Simulation summary

Task: estimate the PET-MAD-S 1.6 (machine-learned potential) result for Au1 Ga1 Li2 (F-43m).
Answer: shear modulus (Hill average) 28.70 GPa, Young's modulus (Hill average) 75.03 GPa, elastic constant C11 78.49 GPa, elastic constant C12 57.96 GPa, elastic constant C44 55.36 GPa and Poisson's ratio (Hill average) 0.307